Computed values

At the SevenNet-l3i5+D3(BJ) (machine-learned potential) level, CdTe shows a highest Γ-point phonon frequency of the simulation cell of 152.1 cm-1. At the PBEsol level, cubic AlB3P4 (P-43m) shows a highest Γ-point phonon frequency of the simulation cell of 697.8 cm-1 and a mixing enthalpy with respect to F-43m BP and F-43m AlP of 258.5 meV/atom. According to PET-OMat-S (machine-learned potential), tetragonal TaTe4 (P4/mcc) has a highest Γ-point phonon frequency of the simulation cell of 176.6 cm-1. At the PBE level, cubic Cd4TeS3 (P-43m) shows a highest Γ-point phonon frequency of the simulation cell of 250.2 cm-1. At the PET-OMAD-S (machine-learned potential) level, orthorhombic AgMgZn (Cmcm) shows a highest Γ-point phonon frequency of the simulation cell of 375.9 cm-1. According to PW91, rhombohedral Li2TaNbO6 (R3) has a highest Γ-point phonon frequency of the simulation cell of 878.5 cm-1 and a mixing enthalpy with respect to R3c LiNbO3 and R3c LiTaO3 of 1.769 meV/atom. According to rigid-ion Morse (force field), orthorhombic SnSi3O8 (Immm) has a highest Γ-point phonon frequency of the simulation cell of 1051 cm-1 and a mixing enthalpy with respect to P42/mnm SnO2 and P42/mnm SiO2 of 88.09 meV/atom. At the PET-MAD-S 1.6 (machine-learned potential) level, a free-standing 2D crystal of ZrTi2Se6 shows a highest Γ-point phonon frequency of the simulation cell of 296.4 cm-1. At the SevenNet-l3i5 (machine-learned potential) level, TaNb5S4O4 (Pm) shows a highest Γ-point phonon frequency of the simulation cell of 521.3 cm-1. At the PBE level, cubic perovskite KZnF3 (Pm-3m) shows a highest Γ-point phonon frequency of the simulation cell of 492.3 cm-1. At the MACE-MPA-0 (machine-learned potential) level, monoclinic Si3GeO8 (C2) shows a highest Γ-point phonon frequency of the simulation cell of 1153 cm-1 and a mixing enthalpy with respect to P43212 SiO2 and P43212 GeO2 of 3.987 meV/atom. At the PET-MAD-S 1.6 (machine-learned potential) level, BaPbBiSbS6 (Cm) shows a highest Γ-point phonon frequency of the simulation cell of 319.5 cm-1. According to MACE-MPA-0 (machine-learned potential), KNaTaNbO6 (F-43m) has a highest Γ-point phonon frequency of the simulation cell of 895.1 cm-1. At the PBEsol level, trigonal Al5InN6 (P31m) shows a highest Γ-point phonon frequency of the simulation cell of 751.2 cm-1 and a mixing enthalpy with respect to P63mc AlN and P63mc InN of 19.11 meV/atom. At the PBEsol level, cubic Be4SeS3 (P-43m) shows a highest Γ-point phonon frequency of the simulation cell of 657.5 cm-1 and a mixing enthalpy with respect to F-43m BeSe and F-43m BeS of 11.68 meV/atom. At the PET-OMat-S (machine-learned potential) level, cubic SiC7 (P-43m) shows a highest Γ-point phonon frequency of the simulation cell of 1197 cm-1 and a ΔE_mix vs. Fd-3m Si and Fd-3m C of 419.6 meV/atom.